Crystal, Space group, Case, Theory, Remark, Result
GaB3N2P2, "Imm2, no. 44", "+1.6% biaxial strain in the (010) plane, other dimensions held", GFN1-xTB (tight binding), without LO-TO splitting, top zone-centre optical mode 1176 cm-1
BaSrTi2O6, "P4mm, no. 99", -1.6% uniaxial strain along [110], revPBE, doubtful, orientationally averaged effective hole mass (harmonic average) 1.201 m_e
GeSe2, -, "freestanding sheet, +1.6% biaxial strain in its plane", PBEsol, without LO-TO splitting, top zone-centre optical mode 280 cm-1
GeSi9, R3m, +1% uniaxial strain along [1-100], GFN1-xTB (tight binding), -, calculated minimum direct band gap 1.075 eV